First-principles data

Q: What does r2SCAN+rVV10 shifted to the HSE06 gap give for LuSeI (Pmmn)?
A: The refractive index extrapolated to infinite wavelength is 2.30, the ε∞ is 5.30, the real part of the complex refractive index at 589 nm is 2.43, the Δn(λ → ∞) is 0.100, the birefringence (λ = 589 nm) is 0.138 and the Abbe value is 13.

Task: estimate the r2SCAN shifted to the HSE06 gap result for AgAl₂O₂(AsO₄) (C2/c).
Answer: refractive index extrapolated to infinite wavelength 1.71, ε∞ 2.93, real part of the complex refractive index at 589 nm 1.73, Δn(λ → ∞) 0.042, birefringence (λ = 589 nm) 0.043 and Abbe value 50

Task: estimate the r2SCAN+rVV10 shifted to the HSE06 gap result for C₂H₆BF₄N₅ (P-1).
Answer: refractive index extrapolated to infinite wavelength 1.56, ε∞ 2.43, real part of the complex refractive index at 589 nm 1.58, Δn(λ → ∞) 0.262, birefringence (λ = 589 nm) 0.280 and Abbe value 45

Q: What does r2SCAN shifted to the HSE06 gap give for La₃ScO₆ (Cmc2₁)?
A: The refractive index extrapolated to infinite wavelength is 1.97, the ε∞ is 3.87, the real part of the complex refractive index at 589 nm is 2.00, the Δn(λ → ∞) is 0.020, the birefringence (λ = 589 nm) is 0.021 and the Abbe value is 39.

Q: What does r2SCAN+rVV10 shifted to the HSE06 gap give for PtTi₃S₈ (R-3m)?
A: The refractive index extrapolated to infinite wavelength is 3.85, the ε∞ is 14.8, the real part of the complex refractive index at 589 nm is 2.72, the Δn(λ → ∞) is 1.297, the birefringence (λ = 589 nm) is 0.393 and the direct absorption onset at α = 1 μm⁻¹ is 0.79 eV.

Task: estimate the r2SCAN+rVV10 shifted to the HSE06 gap result for SiTe₂ (Ibam).
Answer: refractive index extrapolated to infinite wavelength 2.80, ε∞ 7.83, real part of the complex refractive index at 589 nm 3.26, Δn(λ → ∞) 0.435, birefringence (λ = 589 nm) 0.639 and direct absorption onset at α = 1 μm⁻¹ 1.81 eV

Task: estimate the r2SCAN+U shifted to the HSE06 gap result for BaCo(CO₃)F₂ (P6₃).
Answer: refractive index extrapolated to infinite wavelength 1.68, ε∞ 2.81, real part of the complex refractive index at 589 nm 1.69, Δn(λ → ∞) 0.108, birefringence (λ = 589 nm) 0.115 and Abbe value 59

Task: estimate the r2SCAN+rVV10 shifted to the HSE06 gap result for Ag₃Sc₃HfTe₈ (R-3m).
Answer: refractive index extrapolated to infinite wavelength 3.39, ε∞ 11.5, real part of the complex refractive index at 589 nm 4.51, Δn(λ → ∞) 0.290, birefringence (λ = 589 nm) 0.590 and direct absorption onset at α = 1 μm⁻¹ 1.17 eV

Q: What does r2SCAN shifted to the HSE06 gap give for double perovskite Ba₂YbTaO₆?
A: The refractive index extrapolated to infinite wavelength is 1.87, the ε∞ is 3.50, the real part of the complex refractive index at 589 nm is 1.89, the Abbe value is 66, the direct absorption onset at α = 1 μm⁻¹ is 5.02 eV and the calculated onset–gap separation (E_onset − E_gap) is 0.11 eV.

Q: What does r2SCAN shifted to the HSE06 gap give for ordered Rb₀.₈Na₀.₂H (R-3m)?
A: The refractive index extrapolated to infinite wavelength is 1.63, the ε∞ is 2.64, the real part of the complex refractive index at 589 nm is 1.68, the Δn(λ → ∞) is 0.003, the birefringence (λ = 589 nm) is 0.006 and the Abbe value is 16.

Q: What does r2SCAN shifted to the HSE06 gap give for PmRhH6 (R-3m)?
A: The refractive index extrapolated to infinite wavelength is 2.62, the ε∞ is 6.86, the real part of the complex refractive index at 589 nm is 2.83, the Δn(λ → ∞) is 0.076, the birefringence (λ = 589 nm) is 0.115 and the direct absorption onset at α = 1 μm⁻¹ is 3.17 eV.

Q: What does r2SCAN shifted to the HSE06 gap give for RbPuSbO₆ (Imma)?
A: The refractive index extrapolated to infinite wavelength is 2.02, the ε∞ is 4.09, the real part of the complex refractive index at 589 nm is 2.12, the Δn(λ → ∞) is 0.046, the birefringence (λ = 589 nm) is 0.077 and the direct absorption onset at α = 1 μm⁻¹ is 2.72 eV.

Q: What does r2SCAN+U shifted to the HSE06 gap give for Na3Y2MnO6 (C2/m)?
A: The refractive index extrapolated to infinite wavelength is 1.86, the ε∞ is 3.46, the real part of the complex refractive index at 589 nm is 1.91, the Δn(λ → ∞) is 0.148, the birefringence (λ = 589 nm) is 0.164 and the direct absorption onset at α = 1 μm⁻¹ is 3.93 eV.

Task: estimate the r2SCAN+U shifted to the HSE06 gap result for TlAg₂CrF₈ (P2/m).
Answer: refractive index extrapolated to infinite wavelength 1.75, ε∞ 3.06, real part of the complex refractive index at 589 nm 1.88, Δn(λ → ∞) 0.212, birefringence (λ = 589 nm) 0.342 and direct absorption onset at α = 1 μm⁻¹ 2.36 eV

Task: estimate the r2SCAN+U+rVV10 shifted to the HSE06 gap result for KMoH2Br8 (P-1).
Answer: refractive index extrapolated to infinite wavelength 2.41, ε∞ 5.81, real part of the complex refractive index at 589 nm 1.83, Δn(λ → ∞) 0.460, birefringence (λ = 589 nm) 1.410 and direct absorption onset at α = 1 μm⁻¹ 1.18 eV

Task: estimate the r2SCAN+rVV10 shifted to the HSE06 gap result for K3PaSn2Te6 (C2/m).
Answer: refractive index extrapolated to infinite wavelength 2.88, ε∞ 8.29, real part of the complex refractive index at 589 nm 3.68, Δn(λ → ∞) 0.503, birefringence (λ = 589 nm) 1.281 and direct absorption onset at α = 1 μm⁻¹ 1.91 eV

Task: estimate the r2SCAN shifted to the HSE06 gap result for Cs₂Th(PO₄)₂ (I4₁/amd).
Answer: refractive index extrapolated to infinite wavelength 1.67, ε∞ 2.78, real part of the complex refractive index at 589 nm 1.68, Δn(λ → ∞) 0.016, birefringence (λ = 589 nm) 0.017 and Abbe value 61

Task: estimate the r2SCAN+rVV10 shifted to the HSE06 gap result for RbCeTe4 (P4/nbm).
Answer: refractive index extrapolated to infinite wavelength 2.97, ε∞ 8.84, real part of the complex refractive index at 589 nm 3.60, Δn(λ → ∞) 0.834, birefringence (λ = 589 nm) 1.382 and direct absorption onset at α = 1 μm⁻¹ 1.24 eV

Q: What does r2SCAN+rVV10 shifted to the HSE06 gap give for C₁₅H₁₅Br₂Cu₂N₃O₃ (P-1)?
A: The refractive index extrapolated to infinite wavelength is 1.89, the ε∞ is 3.58, the real part of the complex refractive index at 589 nm is 2.06, the Δn(λ → ∞) is 0.378, the birefringence (λ = 589 nm) is 0.620 and the direct absorption onset at α = 1 μm⁻¹ is 2.30 eV.

Task: estimate the r2SCAN+U shifted to the HSE06 gap result for Ba₃Ce₂(CO₃)₅F₂ (C2/m).
Answer: refractive index extrapolated to infinite wavelength 1.66, ε∞ 2.75, real part of the complex refractive index at 589 nm 1.67, Δn(λ → ∞) 0.126, birefringence (λ = 589 nm) 0.131 and Abbe value 80
In the lab, it shows a refractive index of 1.735 (cebaite-(Ce), monoclinic, at 589 nm, middle principal value).

Task: estimate the r2SCAN+rVV10 shifted to the HSE06 gap result for Cs₃PaSn₂S₆ (C2/m).
Answer: refractive index extrapolated to infinite wavelength 2.47, ε∞ 6.08, real part of the complex refractive index at 589 nm 2.67, Δn(λ → ∞) 0.266, birefringence (λ = 589 nm) 0.380 and direct absorption onset at α = 1 μm⁻¹ 2.62 eV

Task: estimate the r2SCAN+rVV10 shifted to the HSE06 gap result for Si₃H (R-3m).
Answer: refractive index extrapolated to infinite wavelength 2.90, ε∞ 8.41, real part of the complex refractive index at 589 nm 3.19, Δn(λ → ∞) 0.319, birefringence (λ = 589 nm) 0.453 and direct absorption onset at α = 1 μm⁻¹ 3.22 eV

Task: estimate the r2SCAN+U shifted to the HSE06 gap result for Li₃Mn₂Cr₂O₈ (P-1).
Answer: refractive index extrapolated to infinite wavelength 2.13, ε∞ 4.54, real part of the complex refractive index at 589 nm 2.22, Δn(λ → ∞) 0.129, birefringence (λ = 589 nm) 0.153 and direct absorption onset at α = 1 μm⁻¹ 2.82 eV

Q: What does r2SCAN+rVV10 shifted to the HSE06 gap give for Tm₂(C₂O₄)₃·6H₂O (P-1)?
A: The refractive index extrapolated to infinite wavelength is 1.61, the ε∞ is 2.60, the real part of the complex refractive index at 589 nm is 1.63, the Δn(λ → ∞) is 0.148, the birefringence (λ = 589 nm) is 0.156 and the Abbe value is 54.

Q: What does r2SCAN+U shifted to the HSE06 gap give for VOF (Ama2)?
A: The refractive index extrapolated to infinite wavelength is 2.07, the ε∞ is 4.29, the real part of the complex refractive index at 589 nm is 2.39, the Δn(λ → ∞) is 0.051, the birefringence (λ = 589 nm) is 0.100 and the direct absorption onset at α = 1 μm⁻¹ is 2.15 eV.

Q: What does r2SCAN shifted to the HSE06 gap give for SrCe₂Se₂F₄ (I4/mmm)?
A: The refractive index extrapolated to infinite wavelength is 2.13, the ε∞ is 4.55, the real part of the complex refractive index at 589 nm is 2.31, the Δn(λ → ∞) is 0.181, the birefringence (λ = 589 nm) is 0.430 and the direct absorption onset at α = 1 μm⁻¹ is 2.17 eV.

Task: estimate the r2SCAN+rVV10 shifted to the HSE06 gap result for Cs₅AsS₄Cl₂ (Amm2).
Answer: refractive index extrapolated to infinite wavelength 1.78, ε∞ 3.17, real part of the complex refractive index at 589 nm 1.82, Δn(λ → ∞) 0.014, birefringence (λ = 589 nm) 0.015 and Abbe value 24

Q: What does r2SCAN+U shifted to the HSE06 gap give for 3R-CuCrO₂?
A: The refractive index extrapolated to infinite wavelength is 2.40, the ε∞ is 5.75, the real part of the complex refractive index at 589 nm is 2.53, the Δn(λ → ∞) is 0.201, the birefringence (λ = 589 nm) is 0.259 and the Abbe value is 14.

Task: estimate the r2SCAN shifted to the HSE06 gap result for BaSbO₃ (C2/m).
Answer: refractive index extrapolated to infinite wavelength 2.35, ε∞ 5.53, real part of the complex refractive index at 589 nm 2.63, Δn(λ → ∞) 0.017, birefringence (λ = 589 nm) 0.028 and direct absorption onset at α = 1 μm⁻¹ 2.71 eV

Task: estimate the r2SCAN shifted to the HSE06 gap + spin-orbit coupling result for Pb2BrCl3 (P3m1).
Answer: refractive index extrapolated to infinite wavelength 2.12, ε∞ 4.50, real part of the complex refractive index at 589 nm 2.23, Δn(λ → ∞) 0.130, birefringence (λ = 589 nm) 0.151 and Abbe value 14

Q: What does r2SCAN+U shifted to the HSE06 gap give for LiFe2P3O10 (P21/m)?
A: The refractive index extrapolated to infinite wavelength is 1.68, the ε∞ is 2.82, the real part of the complex refractive index at 589 nm is 1.69, the Δn(λ → ∞) is 0.012, the birefringence (λ = 589 nm) is 0.013 and the Abbe value is 63.

Task: estimate the r2SCAN+rVV10 shifted to the HSE06 gap result for C₁₆H₁₃NO₅S₂Se (P2₁).
Answer: refractive index extrapolated to infinite wavelength 1.88, ε∞ 3.52, real part of the complex refractive index at 589 nm 1.94, Δn(λ → ∞) 0.178, birefringence (λ = 589 nm) 0.212 and Abbe value 17